DFT results

gaseous CoH(iPr-amd)⁺, quintet, cation of: (N,N'-diisopropylacetamidinato)hydridocobalt
functional: PBE0-D3(BJ)//ωB97X-D3(BJ)
remark: the triplet is spin-contaminated, so the true gap may differ much; a ground state's spin is unsure
electronic energy of the triplet relative to the quintet: 0.11 eV